At the PET-MAD-S 1.6 (machine-learned potential) level, Al1 Ga1 Ge1 Rb2 Si1 in Cm, No. 8 shows a volume of 29.9 Å³ per atom.
At the BEEF-vdW level, F1 Na1 O4 S1 Zn1 in C2/c, No. 15 shows a volume of 12.3 Å³ per atom.